Calculated properties

We ran r2SCAN with HSE06 band edges on N_{O} in O12TeY6 (space group #148) (site 18f at 0.04 0.18 0.89, in the growth that favours it most) and found that its formation energy in the +1 charge state with the Fermi level at the valence band maximum is 2.67 eV, its formation energy in the 0 charge state with the Fermi level at the valence band maximum is 3.77 eV and its formation energy in the -1 charge state with the Fermi level at the valence band maximum is 5.82 eV.

We ran HSE on N_{O} in brannerite-type magnesium metavanadate (site 4i at 0.31 0 0.44) and found that its (3+/2+) charge transition level above the VBM is 1.89 eV and its (3+/2+) charge transition level below the CBM is 2.26 eV.

We ran r2SCAN with HSE06 band edges on Be_{B} in BLa3N2O3 (space group #62) and found that its (0/-) charge transition level above the VBM is 0.69 eV and its (0/-) charge transition level below the CBM is 1.46 eV.

We ran r²SCAN on the (10-11) surface of zirconium nitride Zr6N (space group #162) (terminated by Zr over Zr, Zr and N) and found that its surface relaxation Δz of the outer Zr atoms (relative to the slab center, outward positive) is -0.30 angstrom.

When a random alloy of Pd0.746Pt0.254 (space group Fm-3m) is calculated with r²SCAN, the mean abs. μ_spin in Pd spheres is 0.41 μB and the mean abs. μ_spin in Pt spheres is 0.49 μB.

When N_{O} in BaO9Te4 (space group #15) (site 8f at 0.01 0.5 0.06) is calculated with r2SCAN with HSE06 band edges (remark: further charges may be stable), the number of unpaired electrons per defect of charge +3 is 2 and the number of unpaired electrons per defect of charge -1 is 0.00.

When the (110) surface of copper manganese oxide Cu2Mn3O8 (space group #12) (terminated by O over O and Cu) is calculated with r2SCAN+U, the surface energy γ is 1.23 J m-2.

We ran r2SCAN with HSE06 band edges on N_{O} in barium yttrium oxide Ba2Y2O5 (space group #12) (site 4i at 0.34 0 0.62) and found that its 300 K emission peak width (FWHM) for capture of a CBM electron by the 0 charge state is 0.59 eV.